First-principles data

ωB97M-V/SMD//B3LYP-D4 with no outer waters run on aqueous conversion of [Bi(NH3)4(H2O)4]³⁺ (distorted dodecahedral, singlet) to [Bi(NH3)4(H2O)]³⁺ (square pyramidal, singlet), equation balanced using liquid H2O (remark: not checked against measurements) finished: standard-state Gibbs free energy change (25 °C) = -4.3 kJ/mol
ωB97M-V/SMD//B3LYP-D4 with no outer waters run on aqueous conversion of [Zn(C6H4O2)(OH)(H2O)]⁻ (distorted tetrahedral, singlet, ligand bound by 2 phenolic O) to [Zn(C6H4O2)(OH)(H2O)2]⁻ (trigonal bipyramidal, singlet, ligand bound by 2 phenolic O), balanced by liquid water; ligand, in any protonation state: catecholate (remark: not checked against measurements) finished: standard-state Gibbs free energy change (25 °C) = 11.6 kJ/mol
ωB97M-V/SMD//B3LYP-D4 with no outer waters run on aqueous conversion of [Ge(C2H3O2)(OH)3(H2O)] (trigonal bipyramidal, singlet, ligand bound by 1 carboxyl O) to [Ge(C2H3O2)(OH)3] (tetrahedral, singlet, ligand bound by 1 carboxyl O), balanced by liquid water; ligand, in any protonation state: acetate (remark: not checked against measurements) finished: standard-state Gibbs free energy change (25 °C) = -17.0 kJ/mol
ωB97M-V/SMD//B3LYP-D4 with no outer waters run on aqueous conversion of [Cu(C3H6NO2)(H2O)4]⁺ (octahedral, doublet, ligand bound by 1 amine N and 1 carboxyl O) to [Cu(C3H6NO2)(H2O)3]⁺ (square pyramidal, doublet, ligand bound by 1 amine N and 1 carboxyl O), balanced by liquid water; ligand, in any protonation state: L-alaninate (remark: not checked against measurements) finished: standard-state Gibbs free energy change (25 °C) = 0.9 kJ/mol
PBE0-D3(BJ)/SMD//B3LYP-D4 with no outer waters run on aqueous conversion of [Zr(CHO2)(OH)3(H2O)2] (distorted octahedral, singlet, ligand bound by 1 carboxyl O) to [Zr(CHO2)(OH)3(H2O)3] (pentagonal bipyramidal, singlet, ligand bound by 1 carboxyl O), balanced by liquid water; ligand, in any protonation state: formate (remark: not checked against measurements) finished: standard-state Gibbs free energy change (25 °C) = 37.1 kJ/mol
r2SCAN-D4/SMD//B3LYP-D4 with no outer waters run on aqueous conversion of [In(H3SiO4)(OH)(H2O)4]⁺ (octahedral, singlet, ligand bound by 1 O, protonated at O ×3) to [In(H3SiO4)(OH)(H2O)3]⁺ (square pyramidal, singlet, ligand bound by 1 O, protonated at O ×3), balanced by liquid water; ligand, in any protonation state: silicate (remark: not checked against measurements) finished: standard-state Gibbs free energy change (25 °C) = 22.9 kJ/mol
ωB97M-V/SMD//B3LYP-D4 with no outer waters run on aqueous conversion of [LaF3(H2O)5] (distorted dodecahedral, singlet) to [LaF3(H2O)2] (square pyramidal, singlet), equation balanced using liquid H2O (remark: not checked against measurements) finished: standard-state Gibbs free energy change (25 °C) = -17.0 kJ/mol
LC-ωPBE-D3(BJ)/SMD//B3LYP-D4 with no outer waters run on the aqueous conversion of [In(NH3)3(H2O)3]³⁺ (octahedral, singlet) to [In(NH3)3(H2O)4]³⁺ (pentagonal bipyramidal, singlet), balanced by liquid water (remark: not checked against measurements) finished: standard-state Gibbs free energy change (25 °C) = 27.9 kJ/mol